YCu<sub>2</sub>ScTe<sub>4</sub> (P2/m) by r2SCAN+rVV10 -> vibrational Helmholtz free energy at 50 K 21 meV per atom, vibrational Helmholtz free energy at 100 K 15 meV per atom, vibrational Helmholtz free energy at 200 K -11 meV per atom, vibrational Helmholtz free energy at 298 K -49 meV per atom, vibrational Helmholtz free energy at 600 K -209 meV per atom, vibrational Helmholtz free energy at 1000 K -481 meV per atom
BSe (boron monoselenide) (R-3m) by r2SCAN+rVV10 -> vibrational Helmholtz free energy at 50 K 76 meV per atom, vibrational Helmholtz free energy at 100 K 74 meV per atom, vibrational Helmholtz free energy at 200 K 66 meV per atom, vibrational Helmholtz free energy at 298 K 50 meV per atom, vibrational Helmholtz free energy at 600 K -32 meV per atom, vibrational Helmholtz free energy at 1000 K -194 meV per atom
hexagonal tungsten disilicide by r2SCAN -> vibrational Helmholtz free energy at 50 K 51 meV per atom, vibrational Helmholtz free energy at 100 K 50 meV per atom, vibrational Helmholtz free energy at 200 K 40 meV per atom, vibrational Helmholtz free energy at 298 K 22 meV per atom, vibrational Helmholtz free energy at 600 K -74 meV per atom, vibrational Helmholtz free energy at 1000 K -259 meV per atom
Ba<sub>5</sub>OSe<sub>4</sub> (I4) by r2SCAN+rVV10 -> vibrational Helmholtz free energy at 50 K 18 meV per atom, vibrational Helmholtz free energy at 100 K 11 meV per atom, vibrational Helmholtz free energy at 200 K -18 meV per atom, vibrational Helmholtz free energy at 298 K -60 meV per atom, vibrational Helmholtz free energy at 600 K -230 meV per atom, vibrational Helmholtz free energy at 1000 K -516 meV per atom
NdSF (P4/nmm) by r2SCAN -> vibrational Helmholtz free energy at 50 K 39 meV per atom, vibrational Helmholtz free energy at 100 K 37 meV per atom, vibrational Helmholtz free energy at 200 K 22 meV per atom, vibrational Helmholtz free energy at 298 K -2 meV per atom, vibrational Helmholtz free energy at 600 K -118 meV per atom, vibrational Helmholtz free energy at 1000 K -331 meV per atom
Li<sub>4</sub>Be<sub>3</sub>(PO<sub>4</sub>)<sub>3</sub>Br (P-43n) by r2SCAN -> vibrational Helmholtz free energy at 50 K 99 meV per atom, vibrational Helmholtz free energy at 100 K 98 meV per atom, vibrational Helmholtz free energy at 200 K 92 meV per atom, vibrational Helmholtz free energy at 298 K 81 meV per atom, vibrational Helmholtz free energy at 600 K 17 meV per atom, vibrational Helmholtz free energy at 1000 K -117 meV per atom
Ca<sub>2</sub>Ge<sub>3</sub>O<sub>8</sub> (C2/m) by r2SCAN -> vibrational Helmholtz free energy at 50 K 74 meV per atom, vibrational Helmholtz free energy at 100 K 73 meV per atom, vibrational Helmholtz free energy at 200 K 66 meV per atom, vibrational Helmholtz free energy at 298 K 53 meV per atom, vibrational Helmholtz free energy at 600 K -22 meV per atom, vibrational Helmholtz free energy at 1000 K -176 meV per atom
anti-Ruddlesden–Popper Ca<sub>4</sub>Bi<sub>2</sub>O by r2SCAN+rVV10 -> vibrational Helmholtz free energy at 50 K 29 meV per atom, vibrational Helmholtz free energy at 100 K 24 meV per atom, vibrational Helmholtz free energy at 200 K 2 meV per atom, vibrational Helmholtz free energy at 298 K -30 meV per atom, vibrational Helmholtz free energy at 600 K -173 meV per atom, vibrational Helmholtz free energy at 1000 K -422 meV per atom